Computed values

According to r2SCAN on HSE06 geometries, C on O's site next to Cl on O's site in monoclinic ZrO2 (P21/c) (charge -2, spin 1/2, on the O site with 4 Zr at a mean 2.21 Å and the O site with 3 Zr at a mean 2.09 Å, about C1 symmetry, nucleus: O with 4 Zr at 2.15 to 2.28 Å, 3.75 Å from the atom with the most spin) has a local spin population from Voronoi analysis of 0.024 electrons. According to rev-vdW-DF2, the reaction CH2C(C)CC* → CHC(C)CC* + H* on Al/Ru-terminated RuAl(110) (remark: this method missed its lab check) has an activation energy (E_a) relative to the adsorbed reactant state of 1.05 eV. At the HSE06 ΔSCF on r2SCAN geometries level, an O atom (neighbours Ga at 1.84 Å (which has 4 O), Zn at 1.86 Å (4 O), Zn at 1.94 Å (4 O); 2.43 Å from the defect) at an O vacancy with one H 2.1 Å away (charge -1; as H on metal; the missing O was bonded to 1 Ga and 3 Zn; the metals nearest to the vacant site are Ga at 1.7 Å, Zn at 1.8 Å, Zn at 2.0 Å, Zn at 2.6 Å and Zn at 2.7 Å) in non-crystalline InGaZnO4 formed by cooling at 270 kelvin per picosecond (remark: not checked against measurements; a learned potential made the glass; it may ionize in a larger cell; metals trap two of the electrons, and in HSE06 such forms are almost never as stable as charge +1; includes a lasting rearrangement of the glass; without the cell's charged background, about 0.2 eV higher per unit of positive charge) shows a XPS chemical shift ΔE_b of the O 1s level relative to its mean in the defect-free film of -0.25 eV. At the HSE06 level, Sc on Hf's site next to Ta on Hf's site in HfO2 (Pca21) (charge +1, spin 1/2, about C1 symmetry) (remark: the electron may be partly the host's own) shows a combined contribution of all hafnium atoms to the net spin magnetisation of -0.03 electrons, a combined contribution of all oxygen atoms to the net spin magnetisation of 1.04 electrons, a combined contribution of all scandium atoms to the net spin magnetisation of -0.01 electrons and a combined contribution of all tantalum atoms to the net spin magnetisation of 0.00 electrons. According to HSE06, the C_O-La_Al associate in α-aluminum oxide (R-3c) (charge -1, spin 1/2, about C1 symmetry, nucleus: Al with 5 O at 1.84 to 2.07 Å and 1 C at 1.91 Å, 1.91 Å from the atom with the most spin) (remark: the isotropic part lacks core polarization) has a principal ²⁷Al hyperfine coupling of smallest magnitude of -34.9 MHz, an aluminum-27 A-tensor principal value ranked second by magnitude of -42.2 MHz and a ²⁷Al principal hyperfine constant A_ii (largest in magnitude) of -42.3 MHz. According to HSE06 ΔSCF on r2SCAN+rVV10 geometries, a surface Zn atom (bonded to 3 O, and to C of the adsorbate; 1.2 Å below the adsorbate-free surface's top heavy atom) beside intact adsorbed acetylacetone (enol) on hydroxylated (0001) slab of wurtzite ZnO (bridging OH: 5.6 nm⁻²) (adsorbate coverage of 0.92 per nm²) (remark: the slab has an unscreened polarization field; the slab's own field lowers the top's lines by roughly 0.2 eV against the substrate's; at best metastable, as a reacted form is lower; a bond of the surface opens) has a ΔBE(Zn 2p3/2) vs. the substrate peak of 0.30 eV. At the DD-PBE0 on HSE06 geometries level, the Li_Ga-Zr_Ga associate in beta-gallium(III) oxide (C2/m) (charge +1, spin 1, on the Ga site with 4 O at a mean 1.84 Å and the Ga site with 6 O at a mean 2.00 Å, about C1 symmetry, nucleus: Zr with 6 O at 2.03 to 2.17 Å, part of the defect, 4.85 Å from the atom with the most spin) (remark: the isotropic part is numerically unsure by about 3 MHz; the isotropic part lacks core polarization) shows an isotropic component of the ⁹¹Zr hyperfine tensor of -0.04 MHz. According to r2SCAN, the Fe_Ga-Vac_Ga associate in wurtzite gallium(III) nitride (total spin moment of 2 μB in the 0 charge state and 3 μB in the -1 charge state) (remark: the spin is unsure; may be a broken-symmetry spin state; such values missed their lab check) has a ΔE_rel at q = 0, initial geometry q = -1 of 0.36 eV, a Huang–Rhys factor in charge state 0, starting from the geometry of charge state -1 of 8.6, an effective phonon frequency ħΩ for charge state 0 in the 0/-1 configuration coordinate diagram of 31 meV, a ΔE_rel at q = -1, initial geometry q = 0 of 0.35 eV, a Huang–Rhys factor in charge state -1, starting from the geometry of charge state 0 of 7.5 and an effective phonon frequency ħΩ for charge state -1 in the 0/-1 configuration coordinate diagram of 35 meV. According to RPBE, a single indium atom on the (111) face of iridium (unreacted on the surface) (remark: the same calculation in r2SCAN+rVV10 missed its lab check) has a binding energy relative to the free atom (positive = bound) of 2.82 eV. At the PBEsol on HSE06 geometries level, the Y_Al-Vac_N associate in w-aluminum nitride (charge -1, spin 1, about Cs symmetry, nucleus: Al with 4 N at 1.86 to 1.90 Å, 5.32 Å from the atom with the most spin, mean of 2 alike) (remark: the ground state is unsure; the isotropic part lacks core polarization) shows a ²⁷Al Fermi contact coupling A_iso of 17.1 MHz and an axial part b of the aluminum-27 hyperfine interaction (A∥ = A_iso + 2b) of 1.03 MHz. According to r2SCAN on r2SCAN+rVV10 geometries, adsorbed atomic H on H–Si(100)(2×1) with one Si–H bond per dimer atom (adsorbate coverage of 0.85 per nm²) (remark: a bond of the surface opens) has an adsorbate-induced vacuum level shift relative to the adsorbate-free surface of 0.00 eV. According to RPBE//rev-vdW-DF2, CH3 adsorbed on the MeCp-precovered Rh(111) surface (1.9 MeCp/nm²) (1.57 nm² surface supercell) (remark: the same calculation in rev-vdW-DF2 missed its lab check on clean surfaces; the clean surface's cell may differ in width) has an E_ads − E_ads(clean surface), positive if weaker of -0.03 eV. At the RPBE on r2SCAN geometries level, Zr migration by the vacancy mechanism in NbSi2 (P6222) (on Nb's site, paired with a vacancy of Nb, rich limits set by the pure elements or spontaneous vacancies, ignoring other compounds) (remark: the same calculation in r2SCAN missed its lab check; an upper bound; diffusion in real samples may be far faster) shows a Q with thermal equilibrium vacancies (Nb-rich limit) of 8.11 eV and a Q with thermal equilibrium vacancies (Si-rich limit) of 6.53 eV. At the DD-r2SCAN level, Vac_Mg in periclase (magnesia) (total spin moment of 2 μB in the 0 charge state and 1 μB in the -1 charge state) (remark: such values missed their lab check) shows a vertical emission energy for radiative electron capture at charge state 0 of 5.07 eV, an optical ionization energy (vertical) for electron detrapping from charge -1 of 8.18 eV, a classical (Franck-Condon) emission energy for radiative hole capture at charge -1 of 0.44 eV and a vertical optical transition energy for hole ionization at q = 0 of 3.56 eV. At the r2SCAN+rVV10 level, the reaction H(g) + H* → H2(g) (abstraction by a radical) at a surface N atom on H-covered InN(000-1) (H on three top atoms in four, 1.30 nm² cell) shows a d(H–H) at the TS (bond formed) of 0.86 Å, a TS bond length of the N–H bond that is cleaved of 1.37 Å and a lower bound on ν_imag at the transition state of 909 1/cm. At the HSE06 on r2SCAN geometries level, an In atom (bonded to 6 O; to 5 O without the defect; 2.91 Å from the defect) at interstitial H (charge -1; as a hydroxyl; nearest metals Zn at 2.4 Å, Zn at 2.7 Å, In at 2.7 Å, In at 2.9 Å and In at 2.9 Å) in amorphous oxide with a metal composition of In:Ga:Zn = 3:1:1 (remark: such values missed their lab check, which had only other elements; a learned potential made the glass; metals trap two of the electrons, and in HSE06 such forms are almost never as stable as charge +1; includes a lasting rearrangement of the glass; the sign means little, as η is near 1) shows a ¹¹⁵In quadrupolar coupling constant C_Q of -225 MHz. At the rev-vdW-DF2 level, bond cleavage in (CH3)3CNH2* to yield (CH3)3CNH* and H* on Mo(110) with an acetylacetonate adlayer of 2.3 ligands nm⁻² (1.75 nm² cell, acac: acetylacetonate) (remark: this method missed its lab check on clean surfaces' barriers; the layer has a lower arrangement that the search missed; the barrier may be too high, as the path starts above the reactants' lowest state; the clean surface's cell may differ in width) shows an E_TS(covered) − E_TS(clean), both relative to the gas phase of 0.82 eV. According to harmonic transition-state theory on RPBE//rev-vdW-DF2, the reaction Ru(CH3C(O)CHC(CH2)O)(acac)2* → Ru(acac)2* + CH3C(O)CHC(CH2)O* on Ru(10-11) (acac: acetylacetonate) (remark: close to its periodic image, so may depend on the cell's size) has a log₁₀ of the forward rate constant k_f (s⁻¹) at 200 °C of 4.0, a log₁₀ of the forward rate constant k_f (s⁻¹) at 300 °C of 5.7 and a log₁₀ of the forward rate constant k_f (s⁻¹) at 400 °C of 7.0. According to HSE06, Fe_Ge in argutite (germania) (charge +1, spin 3/2, about D2h symmetry, nucleus: Fe with 6 O at 1.84 to 1.88 Å, part of the defect and with the most spin) (remark: transition-metal guests' couplings missed their lab check; the orbital term is left out, and may be large) has a ⁵⁷Fe Fermi contact coupling of -14.3 MHz and an axial component T of the ⁵⁷Fe hyperfine tensor (A∥ = a_iso + 2T) of 0.89 MHz. According to r2SCAN+rVV10, SiH(NMe2)3 adsorbed on α-cristobalite SiO2(101) with 4.9 F per nm² (coverage 0.61 per nm², intact) has a net charge of the adsorbed species by Bader partitioning of 0.04 e and an adsorption-induced vacuum level shift of -0.27 eV. According to LAK on r2SCAN geometries, an In atom (bonded to 6 O; 2.78 Å from the defect) at interstitial H (charge -1; as a hydroxyl; nearest metals Ga at 2.3 Å, Zn at 2.4 Å, Zn at 2.7 Å, In at 2.8 Å and Ga at 2.8 Å) in amorphous oxide with a metal composition of In:Ga:Zn = 1:3:2 (remark: such values missed their lab check, which had only other elements; a learned potential made the glass; metals trap two of the electrons, and in HSE06 such forms are almost never as stable as charge +1; includes a lasting rearrangement of the glass) has a ¹¹⁵In quadrupolar coupling constant C_Q of 210 MHz. According to r2SCAN, the Vac_W-H_i associate in 2H-tungsten diselenide (P63/mmc) (2H polytype, at the measured lattice, charge -2, Cs but nearly C2v symmetry, atom: the defect's H, with 2 W as neighbours) has an on-site IFC along the stiffest principal axis (rest of the lattice fixed) of 5.66 eV/Å², a second-largest eigenvalue of the single-atom Hessian (all other atoms frozen) of 5.21 eV/Å², a lowest eigenvalue of the single-atom Hessian (all other atoms frozen) of 2.51 eV/Å² and a H − D isotopic difference in harmonic zero-point vibrational energy (ZPVE) of 59 meV. At the ωB97M-V/SMD//B3LYP-D4 level, the third transition state in the aqueous cleavage of the Ge-O bond of Ge(OH)F2-OSiH3 (a cluster model of SiGe's oxide) by water (3 further explicit waters, in pure water, associative path; at this point: 2 H transfers) shows a Wiberg index of the scissile Ge–O bond to the leaving group of 0.56, an IAO atomic charge at the Ge centre of 1.76 e and a charge of the departing O atom in the intrinsic atomic orbital basis of -0.96 e. At the r2SCAN level, the fcc Cu Σ27(115)[1-10] symmetric tilt grain boundary with a solute Zr atom (area per solute atom of 1.00 nm²) (remark: not checked against measurements) shows an E(solute at its most stable site on either fracture surface) − E(solute on a substitutional site in bulk Cu) of -0.62 eV.